Task: estimate the SCAN result for NiAs-type MoN [P63/mmc] (+1.5% biaxial strain in the (0001) plane).
Answer: density of states within about 0.2 eV of the Fermi level 0.468 states/eV per atom and mean Fermi velocity 7.002 10⁵ m/s

Task: estimate the PBEsol result for ScVHg [I4mm] (remark: not the ground state).
Answer: density of states within about 0.2 eV of the Fermi level 0.942 states/eV per atom, mean Fermi velocity 2.426 10⁵ m/s, spin polarisation near the Fermi level 22.95 % and largest spin moment on one atom 0.604 μB

Q: What does AM05 give for L12 NiAu3 (remark: doubtful)?
A: The density of states within about 0.2 eV of the Fermi level is 0.614 states/eV per atom and the mean Fermi velocity is 5.186 10⁵ m/s.

Task: estimate the AM05 result for ThPd2Si2 [I4/mmm] (+2.4% biaxial strain in the (001) plane, other dimensions held).
Answer: density of states within about 0.2 eV of the Fermi level 0.448 states/eV per atom, energy relative to the unstrained cell 20.02 meV/atom and mean in-plane stress, positive in tension 7.225 GPa

Task: estimate the PBEsol result for Ba2CuWO6 [Fm-3m, no. 225] (shear strain of +1.2% between the [110] and [001] directions).
Answer: density of states within about 0.2 eV of the Fermi level 0.211 states/eV per atom, spin polarisation near the Fermi level -86.54 %, largest spin moment on one atom 0.612 μB, energy relative to the unstrained cell 0.477 meV/atom and shear stress 0.971 GPa

Task: estimate the PBEsol result for CuInO2 [R3m, no. 160] ([11-20] axis strained uniaxially by +1.5%).
Answer: density of states within about 0.2 eV of the Fermi level 0.211 states/eV per atom and mean Fermi velocity 1.457 10⁵ m/s

Task: estimate the LDA result for VMoN2 [P-3m1, no. 164] (+1.5% equibiaxial strain in (0001)).
Answer: density of states within about 0.2 eV of the Fermi level 0.480 states/eV per atom and mean Fermi velocity 4.798 10⁵ m/s

Q: What does MS2 give for BiRuO3 [R3c, no. 161]?
A: The density of states within about 0.2 eV of the Fermi level is 0.566 states/eV per atom.

Q: What does r2SCAN give for an isolated sheet of TaMoSe3Te (under an in-plane biaxial strain of -2%)?
A: The density of states within about 0.2 eV of the Fermi level is 0.539 states/eV per atom, the energy relative to the unstrained cell is 12.16 meV/atom and the mean in-plane stress, positive in tension is -2.147 N/m.

Q: What does PBE give for Au2In3Sb [R3m, no. 160] (+2% equibiaxial strain in (0001))?
A: The density of states within about 0.2 eV of the Fermi level is 0.378 states/eV per atom and the mean in-plane stress, positive in tension is 1.289 GPa.

Task: estimate the r2SCAN result for Cd3SiS [P3m1, no. 156] (in the Ca3SiS lattice).
Answer: density of states within about 0.2 eV of the Fermi level 0.203 states/eV per atom

Task: estimate the r2SCAN+SOC result for an isolated sheet of MoReS4 (under an in-plane biaxial strain of -1.5%).
Answer: density of states within about 0.2 eV of the Fermi level 0.517 states/eV per atom

Q: What does AM05 give for NbTaCo4 [F-43m]?
A: The density of states within about 0.2 eV of the Fermi level is 1.540 states/eV per atom.

Q: What does SCAN give for WMo3 [P2/m, no. 10]?
A: The density of states within about 0.2 eV of the Fermi level is 0.507 states/eV per atom and the mean Fermi velocity is 7.774 10⁵ m/s.

Task: estimate the AM05 result for rock-salt PtH.
Answer: density of states within about 0.2 eV of the Fermi level 0.258 states/eV per atom and mean Fermi velocity 7.437 10⁵ m/s

Q: What does PBE give for Pt2PdNiSi4 [Pm, no. 6] (+2% uniaxial deformation along [001], cell otherwise fixed)?
A: The density of states within about 0.2 eV of the Fermi level is 0.329 states/eV per atom, the energy relative to the unstrained cell is 4.218 meV/atom and the uniaxial stress, positive in tension is 4.459 GPa.

Q: What does rVV10+SOC give for HfNi2Si2 [I4/mmm] (+2% biaxial strain in the (001) plane)?
A: The density of states within about 0.2 eV of the Fermi level is 0.483 states/eV per atom.

Q: What does LAK give for BSb3As4 [Amm2, no. 38]?
A: The density of states within about 0.2 eV of the Fermi level is 0.288 states/eV per atom.

Q: What does LDA give for InGaNAs [R3m] (+2% biaxial strain in the (11-20) plane, other dimensions held)?
A: The density of states within about 0.2 eV of the Fermi level is 0.306 states/eV per atom, the energy relative to the unstrained cell is 8.579 meV/atom and the mean in-plane stress, positive in tension is 3.644 GPa.

Task: estimate the rev-vdW-DF2 result for ZrMoSiGe [Pmmm, no. 47].
Answer: density of states within about 0.2 eV of the Fermi level 0.575 states/eV per atom and mean Fermi velocity 5.281 10⁵ m/s

Q: What does r2SCAN+rVV10 give for PbGe2SnTe5 [P3m1, no. 156]?
A: The density of states within about 0.2 eV of the Fermi level is 0.389 states/eV per atom.

Task: estimate the r2SCAN+rVV10 result for Ge3SiC2 [P3m1, no. 156] (external pressure of 1 GPa).
Answer: density of states within about 0.2 eV of the Fermi level 0.265 states/eV per atom

Q: What does LDA give for TaNbTi2Si4 [Pmmm, no. 47] (external pressure of 2.5 GPa)?
A: The density of states within about 0.2 eV of the Fermi level is 0.552 states/eV per atom.

Task: estimate the PBE result for D019 Fe3Sn [P63/mmc, no. 194] (spin-polarized, FM).
Answer: density of states within about 0.2 eV of the Fermi level 0.629 states/eV per atom, spin polarisation near the Fermi level -3.69 % and largest spin moment on one atom 2.344 μB
Experiment gives Fe3Sn (D0_19, P63/mmc) an ordered moment of 2.27 μB (for Fe, 77 K).

Q: What does LDA give for AuAgSn2 [P-3m1, no. 164]?
A: The density of states within about 0.2 eV of the Fermi level is 0.347 states/eV per atom and the mean Fermi velocity is 10.86 10⁵ m/s.

Task: estimate the SCAN result for ZrTiN2 [P4/mmm] (+0.5% biaxial strain in the (110) plane).
Answer: density of states within about 0.2 eV of the Fermi level 0.402 states/eV per atom and mean Fermi velocity 7.568 10⁵ m/s

Q: What does PBE give for La2ScV [Pmm2, no. 25]?
A: The density of states within about 0.2 eV of the Fermi level is 1.196 states/eV per atom, the mean Fermi velocity is 2.276 10⁵ m/s, the spin polarisation near the Fermi level is -14.72 % and the largest spin moment on one atom is 2.103 μB.

Task: estimate the r2SCAN result for Ti2MoCu3 [P3m1, no. 156] (external pressure of 15 GPa).
Answer: density of states within about 0.2 eV of the Fermi level 0.893 states/eV per atom

Task: estimate the LDA (VWN) result for B2 HfIr (remark: doubtful).
Answer: density of states within about 0.2 eV of the Fermi level 0.986 states/eV per atom and mean Fermi velocity 5.135 10⁵ m/s

Task: estimate the LDA result for Ni2NBr [P-6m2] (at 10 GPa).
Answer: density of states within about 0.2 eV of the Fermi level 1.037 states/eV per atom, mean Fermi velocity 2.244 10⁵ m/s and largest spin moment on one atom 0.000 μB

Q: What does PBE give for delta-AuSn [P63/mmc, no. 194] ([1-100] axis strained uniaxially by +1%)?
A: The density of states within about 0.2 eV of the Fermi level is 0.333 states/eV per atom, the mean Fermi velocity is 11.29 10⁵ m/s, the energy relative to the unstrained cell is 0.083 meV/atom and the uniaxial stress, positive in tension is 0.213 GPa.

Task: estimate the LDA result for Si2GeSn [P3m1] (+1.5% uniaxial strain along [0001], other dimensions held).
Answer: density of states within about 0.2 eV of the Fermi level 0.109 states/eV per atom, energy relative to the unstrained cell 2.427 meV/atom and uniaxial stress, positive in tension 2.259 GPa